V_O near the a-HfO2/a-InGaZnO4 interface, 2.0 Å into the amorphous InGaZnO4 from interface 2 by r2SCAN (remark: one site in one model; one charge is only metastable; the glass itself may hold the carrier; a nearby site is lower; a lower state of another sort isn't counted; a lower structure may be missing; the same calculation in HSE06 missed its lab check) => +2/0 trap level above the valence band edge of amorphous InGaZnO4 2.10 eV
hydroxylated β-Ga2O3(010), with 5.8 terminal OH and 5.8 bridging OH per nm², O atom (bonded to H and C, and to Ga of the surface; donating 2 H bonds to O) of intact adsorbed MeOH, coverage 0.73 per nm² by HSE06 ΔSCF on r2SCAN+rVV10 geometries (remark: its lab check passed, but had no case like this) => O 1s core ionization energy (relative to the vacuum level of the surface with no adsorbate, calibrated using one experimental peak) 538.72 eV, XPS chemical shift of O 1s from the substrate component 2.97 eV
m-hafnium oxide, substitutional Y impurity at the Hf site next to a substitutional F impurity at the O site, charge -1, spin 1/2, on the O site with 3 Hf at a mean 2.08 Å, about C1 symmetry, nucleus: F with 2 Hf at 2.16 to 2.22 Å, 1 Y at 2.24 Å and 1 O at 2.47 Å, part of the defect, 2.16 Å from the atom with the most spin by PBEsol on HSE06 geometries (remark: in a test radical the isotropic part was over 25% off the all-electron value) => isotropic ¹⁹F hyperfine coupling constant 9.60 MHz, ¹⁹F dipolar hyperfine coupling T (A∥ = A_iso + 2T) 5.68 MHz
OH-terminated α-Al2O3(0001) with 15.3 bridging OH nm⁻², band of the Hf-O stretch of O bonded to two Al and Hf (mixed with the Al-O stretch of O bonded to two Al and Hf; one mode per cell) at the reacting site before the step O-H* + O-HfCl3* → (O)2HfCl2* + HCl (earlier: HfCl4 binds at O-H and loses Cl as HCl), 1.4 nm² cell by PBEsol (remark: such values missed their lab check in r2SCAN+rVV10) => harmonic vibrational frequency 736 cm-1
amorphous Ga-Zn mixed oxide with a molar Ga-to-Zn ratio of 1:5, Zn atom (bonded to 4 O at 1.98 to 2.04 Å) (the lower in coupling of 2 such), defect-free, quenched sample 6 by LAK on r2SCAN geometries (remark: such values missed their lab check; a learned potential made the glass) => ⁶⁷Zn NMR quadrupolar coupling parameter C_Q 22.4 MHz
a-SiO2 (4.1 OH/nm²), C atom (in C12H28HfO4; bonded to H, O and 2 C; C-O 1.48 Å, C-C 1.51 Å) of reacted Hf(OiPr)4 (split into C9H21HfO3 (on O) and C3H7O (on Si)), coverage 0.34 per nm² by r2SCAN ΔSCF on r2SCAN+rVV10 geometries (remark: not checked against measurements; one small patch, and a learned potential made the glass; the surface is metastable, as it has a lower form; other products may be lower) => core-level C 1s binding-energy shift (relative to C bonded to H, O and 2 C in gaseous Hf(OiPr)4) 0.37 eV, initial-state part of the C 1s shift (relative to C bonded to H, O and 2 C in gaseous Hf(OiPr)4) 0.95 eV, final-state (screening) part of the C 1s shift (relative to C bonded to H, O and 2 C in gaseous Hf(OiPr)4) -0.58 eV
gaseous HfCl3(OSiMe3), name: trichloro(trimethylsiloxo)hafnium by binary-encounter-Bethe (BEB) theory on G0W0 levels//ωB97X-D3(BJ) (remark: not checked against measurements) => total EI cross section (100 eV) 27.0 Å², total EI cross section (200 eV) 21.2 Å², total EI cross section (500 eV) 12.3 Å², total EI cross section (1000 eV) 7.39 Å²
TiSi2(111) surface reaction SiCl4* → SiCl3* + Cl* (C54 structure, Si-terminated slab, 17.6 at./nm² of preadsorbed Ti), 1.36 nm² cell by rev-vdW-DF2 (remark: this method missed its lab check on clean surfaces' barriers; no saddle, as the path falls straight to the products; a reactant or product has no intact minimum; further bonds break past the saddle) => apparent barrier along the proposed path, referenced to the gas-phase reactant -0.58 eV
a Si dangling bond (backed by three N) with added F near the interface of Si3N4 on GaN(1-100), 5.0 Å into the amorphous Si3N4 from interface 2 by HSE06 (remark: one site in one model; the site was built around H, so may be tight; a lower structure may be missing; not checked against measurements) => binding energy of F relative to a free F atom (positive if bound), charge state 0 before and after binding 6.17 eV, energy gain upon attaching an isolated fluorine atom with the electron chemical potential at the VBM of GaN 2.57 eV, E_bind(F) (isolated-atom reference, exothermic positive, EF at midgap of GaN) 4.18 eV, energy gain on capture of a neutral F atom from vacuum (Fermi level at the GaN conduction-band minimum, positive if exothermic) 5.78 eV
homogeneous gas-phase silylation step CrO2Cl2 + Si2Cl6 → CrO2(SiCl3)Cl + SiCl4 by ωB97M-V//ωB97X-D3(BJ) => Eckart κ(T) for the highest transition state at T = 100 °C 1, Eckart κ(T) for the highest transition state at T = 200 °C 1, Eckart κ(T) for the highest transition state at T = 300 °C 1, Eckart κ(T) for the highest transition state at T = 400 °C 1
C (Fd-3m), B on C's site next to Mg on C's site, charge -1 by r2SCAN (remark: such values missed their lab check; one k-point can split like atoms by about 0.3 eV) => C 1s core-electron binding energy shift ΔCEBE referenced to defect-free bulk (initial-state model, mean of 3 atoms at a distance of 1.8 Å from the defect centre) -0.95 eV, C 1s core-electron binding energy shift ΔCEBE referenced to defect-free bulk (initial-state model, mean of 3 atoms at a distance of 2.4 Å from the defect centre) -3.94 eV, C 1s core-electron binding energy shift ΔCEBE referenced to defect-free bulk (initial-state model, mean of 3 atoms at a distance of 2.8 Å from the defect centre) -1.02 eV, C 1s core-electron binding energy shift ΔCEBE referenced to defect-free bulk (initial-state model, mean of 3 atoms at a distance of 2.9 Å from the defect centre) 0.09 eV, C 1s core-electron binding energy shift ΔCEBE referenced to defect-free bulk (initial-state model, mean of 3 atoms at a distance of 3.3 Å from the defect centre) -0.15 eV, C 1s core-electron binding energy shift ΔCEBE referenced to defect-free bulk (initial-state model, mean of 3 atoms at a distance of 3.5 Å from the defect centre) -1.10 eV
RuCp2 adsorbed on Al/Ru-terminated RuAl(110) by r2SCAN+rVV10//rev-vdW-DF2 (remark: the same calculation in rev-vdW-DF2 missed its lab check on binding energies; the slab's lower magnetic state isn't used) => harmonic free energy of adsorption at 10 Pa and 200 °C 0.20 eV, harmonic free energy of adsorption at 10 Pa and 300 °C 0.45 eV, harmonic free energy of adsorption at 10 Pa and 400 °C 0.70 eV